When melt-quenched amorphous (Ga2O3)0.176(GeO2)0.353(WO3)0.235(ZnO)0.235 is calculated with r²SCAN+rVV10 (remark: a learned potential made the glass), the Cahill-Pohl minimum thermal conductivity at 300 K is 0.76 W/(m K), the Cahill-Pohl minimum thermal conductivity at high temperature is 0.82 W/(m K), the longitudinal speed of sound is 4.08 km/s and the transverse speed of sound is 2.22 km/s.

We ran r²SCAN+rVV10 on melt-quenched amorphous Hf0.6Lu0.4O0.72N0.72 (remark: a learned potential made the glass) and found that its Cahill-Pohl minimum thermal conductivity at 300 K is 0.81 W/(m K), its Cahill-Pohl minimum thermal conductivity at high temperature is 0.89 W/(m K), its longitudinal speed of sound is 4.43 km/s and its transverse speed of sound is 2.38 km/s.

When melt-quenched amorphous (ZnO)0.496(Ga2O3)0.226(In2O3)0.173(Al2O3)0.105 is calculated with r²SCAN+rVV10 (remark: a learned potential made the glass), the Cahill-Pohl minimum thermal conductivity at 300 K is 0.96 W/(m K), the Cahill-Pohl minimum thermal conductivity at high temperature is 1.1 W/(m K), the longitudinal speed of sound is 5.22 km/s and the transverse speed of sound is 2.63 km/s.

We ran r²SCAN+rVV10 on melt-quenched amorphous (Al2O3)0.418(SiO2)0.582 (remark: a learned potential made the glass) and found that its Cahill-Pohl minimum thermal conductivity at 300 K is 1.2 W/(m K), its Cahill-Pohl minimum thermal conductivity at high temperature is 1.5 W/(m K), its longitudinal speed of sound is 6.74 km/s and its transverse speed of sound is 3.91 km/s.

When melt-quenched amorphous (In2O3)0.716(Al2O3)0.119(MgO)0.165 is calculated with r²SCAN+rVV10 (remark: a learned potential made the glass), the Cahill-Pohl minimum thermal conductivity at 300 K is 0.93 W/(m K), the Cahill-Pohl minimum thermal conductivity at high temperature is 1.0 W/(m K), the longitudinal speed of sound is 5.13 km/s and the transverse speed of sound is 2.59 km/s.

When melt-quenched amorphous As23S77 is calculated with r²SCAN+rVV10 (remark: a learned potential made the glass; its conductivities tend to be high), the Cahill-Pohl minimum thermal conductivity at 300 K is 0.32 W/(m K), the Cahill-Pohl minimum thermal conductivity at high temperature is 0.32 W/(m K), the longitudinal speed of sound is 2.52 km/s and the transverse speed of sound is 1.34 km/s.

When melt-quenched amorphous In20Ge10As6Se64 is calculated with r²SCAN+rVV10 (remark: a learned potential made the glass; its conductivities tend to be high), the Cahill-Pohl minimum thermal conductivity at 300 K is 0.31 W/(m K), the Cahill-Pohl minimum thermal conductivity at high temperature is 0.32 W/(m K), the longitudinal speed of sound is 2.57 km/s and the transverse speed of sound is 1.38 km/s.

We ran r²SCAN+rVV10 on melt-quenched amorphous (SiO2)0.84(SrO)0.16 (remark: a learned potential made the glass) and found that its Cahill-Pohl minimum thermal conductivity at 300 K is 0.93 W/(m K), its Cahill-Pohl minimum thermal conductivity at high temperature is 1.0 W/(m K), its longitudinal speed of sound is 5.04 km/s and its transverse speed of sound is 3.08 km/s.